Simulation summary

According to transition-state theory on optB88-vdW//r2SCAN+rVV10 (no better than guessing on published processes), the initial uptake of bis(cyclopentadienyl)cobalt after the inhibitor bis(dimethylamino)dimethylsilane (100 Pa; a layer with a one-molecule gap in each cell wherever it stays) on bare Cu(111) as against amorphous SiO2 with 4.1 × 10¹⁴ OH/cm² (precursor supplied at 10 Pa) (remark: r2SCAN+rVV10 missed its lab check on sticking probabilities; first steps on ideal surfaces, not a film's selectivity; one patch of a glass that a learned potential made; the slab has a lower form; this approach missed its lab check on selectivity; uptake on Cu(111) may be too high; uptake on SiO2 is rough) has a log10 of the uptake rate ratio of Cu(111) to SiO2 at 150 °C of 4.1, a log10 of the uptake rate ratio of Cu(111) to SiO2 at 250 °C of 3.3 and a log10 of the uptake rate ratio of Cu(111) to SiO2 at 350 °C of 2.7.